Q: What does DFT (PBEsol) give for SrPdSb (Pnma, #62)?
A: The enthalpy of formation is -0.92 eV atom⁻¹.

Task: estimate the hybrid DFT (HSE06) result for BaErCuSe$_{3}$ (Cmcm, #63).
Answer: enthalpy of formation -1.82 eV atom⁻¹

Q: What does DFT (r2SCAN) give for Na$_{2}$Al$_{2}$TeS$_{3}$ (Fmm2, #42)?
A: The enthalpy of formation is -1.21 eV atom⁻¹.

Q: What does DFT (r2SCAN) give for Rb$_{2}$LiPS$_{4}$ (Fddd, #70)?
A: The enthalpy of formation is -1.19 eV atom⁻¹.

Q: What does HSE06+D3 give for ErAgTe$_{2}$ (P-42$_{1}$m, #113)?
A: The enthalpy of formation is -1.09 eV atom⁻¹.

Task: estimate the DFT (r2SCAN) result for MoRu7 (P-6m2).
Answer: enthalpy of formation -0.04 eV atom⁻¹

Task: estimate the DFT (r2SCAN) result for La3BeSi3 (Imm2).
Answer: enthalpy of formation -0.71 eV atom⁻¹

Q: What does DFT (r2SCAN) give for Mn$_{13}$Si$_{3}$ (P4mm, #99)?
A: The enthalpy of formation is -0.15 eV atom⁻¹.

Task: estimate the DFT (r2SCAN) result for PbY2O2 (I4/mmm).
Answer: enthalpy of formation -2.80 eV atom⁻¹

Q: What does r²SCAN+U give for FeIrO4 (I41md)?
A: The enthalpy of formation is -1.24 eV atom⁻¹.

Task: estimate the hybrid DFT (HSE06) result for KLiZrSe$_{3}$ (Cmcm, #63).
Answer: enthalpy of formation -1.51 eV atom⁻¹

Task: estimate the DFT (r2SCAN) result for Sn3Se3S (P21/m).
Answer: enthalpy of formation -0.42 eV atom⁻¹